Computed values

Compound	Space group	System	Functional	Result
orthorhombic AgFeSnSe₄	Imma, #74	under biaxial strain of +2% in the (001) plane, other dimensions fixed	DFT-PBEsol	density of states within about 0.4 eV of the Fermi energy 0.631 states/eV per atom; spin polarization ratio near the Fermi energy -49.41 %; maximum spin magnetic moment on a single atom 0.957 Bohr magnetons; strain energy 7.737 meV/atom; mean in-plane normal stress in the tension-positive convention 2.712 GPa
tetragonal Ta₄Ni	I4/m, #87	-	hybrid DFT (HSE06)	calculated band gap 0.00 eV